DFT results

[r2SCAN+rVV10] zinc polonide (ZnPo) [#216]: mass per unit volume = 7.33 g/cm³, formation energy with respect to competing phases = -260 meV per atom, E_coh = 2.34 eV/atom [measured: density 7.2 g/cm³ (sphalerite)]
[DFT (r2SCAN)] BiMgO3 [#146]: mass per unit volume = 7.43 g/cm³, formation energy with respect to competing phases = 78 meV per atom, E_coh = 4.26 eV/atom
[DFT (r2SCAN)] SrAl2Se4 [Fddd]: mass per unit volume = 4.02 g/cm³, formation energy with respect to competing phases = -81 meV per atom, E_coh = 4.20 eV/atom
[r2SCAN+rVV10] rubidium magnesium iodide (RbMgI3) [#194]: mass per unit volume = 4.17 g/cm³, formation energy with respect to competing phases = 26 meV per atom, E_coh = 2.81 eV/atom
[r2SCAN+rVV10] InAl2As3 [#9]: mass per unit volume = 4.48 g/cm³, formation energy with respect to competing phases = 3 meV per atom, E_coh = 3.74 eV/atom
[DFT (r2SCAN)] YNi2P2 [#139]: mass per unit volume = 6.40 g/cm³, formation energy with respect to competing phases = -9 meV per atom, E_coh = 5.13 eV/atom, DOS at the Fermi level = 0.30 per eV per atom
[DFT (r2SCAN)] cubic uranium dioxide: mass per unit volume = 10.96 g/cm³, formation energy with respect to competing phases = 20 meV per atom, E_coh = 7.39 eV/atom [measured: density 10.96 g/cm³ (face-centred cubic), cohesive energy 7.3 eV per atom (heat of atomization of crystalline solid)]
[r2SCAN+U] tetragonal spinel copper chromite: mass per unit volume = 5.39 g/cm³, formation energy with respect to competing phases = 5 meV per atom [measured: density 5.4 g/cm³ (tetragonal spinel)]
[DFT (r2SCAN)] Gd2Ru2O7 [Fd-3m]: mass per unit volume = 7.79 g/cm³, formation energy with respect to competing phases = -14 meV per atom, E_coh = 6.08 eV/atom
[DFT (r2SCAN)] Fe3Pt4Cu [#123]: mass per unit volume = 15.22 g/cm³, formation energy with respect to competing phases = 22 meV per atom, E_coh = 5.39 eV/atom, DOS at the Fermi level = 0.59 per eV per atom
[DFT (r2SCAN)] BaCo2Ge2 [#139]: mass per unit volume = 6.59 g/cm³, formation energy with respect to competing phases = 53 meV per atom, E_coh = 4.18 eV/atom, DOS at the Fermi level = 0.29 per eV per atom
[DFT (r2SCAN)] Nb2CrB2 [#127]: mass per unit volume = 7.54 g/cm³, formation energy with respect to competing phases = 22 meV per atom, E_coh = 6.38 eV/atom, DOS at the Fermi level = 0.27 per eV per atom
[DFT (r2SCAN)] L21 Co2FeIn: mass per unit volume = 9.14 g/cm³, formation energy with respect to competing phases = 150 meV per atom, E_coh = 4.09 eV/atom, DOS at the Fermi level = 0.60 per eV per atom
[DFT (r2SCAN)] FeCd [#191]: mass per unit volume = 7.65 g/cm³, formation energy with respect to competing phases = 356 meV per atom, E_coh = 2.51 eV/atom, DOS at the Fermi level = 0.54 per eV per atom
[DFT (r2SCAN)] Y5AsSe4 [#71]: mass per unit volume = 5.77 g/cm³, formation energy with respect to competing phases = 7 meV per atom, E_coh = 5.36 eV/atom, DOS at the Fermi level = 0.45 per eV per atom
[DFT (r2SCAN)] barium dititanate (BaTi2O5) [#62]: mass per unit volume = 4.72 g/cm³, formation energy with respect to competing phases = 1 meV per atom, E_coh = 6.60 eV/atom [measured: BaTi2O5 (monoclinic, C2): density 5.2 g/cm³ (single crystal)]